DFT results

PBEsol predicts that Mg8Pt2Ni [C2/m] has an electronic DOS in a window of about ±0.4 eV centered on the Fermi energy of 0.389 states/eV per atom.